DFT results

Q: What does r2SCAN+rVV10 give for Cs<sub>3</sub>SmEr<sub>2</sub>S<sub>6</sub> (cesium samarium erbium sulfide) (C2/m, monoclinic)?
A: The mean Bader charge (Cs) is 0.79 e, the mean Bader charge (Sm) is 1.96 e, the mean Bader charge (Er) is 1.98 e and the mean Bader charge (S) is -1.38 e.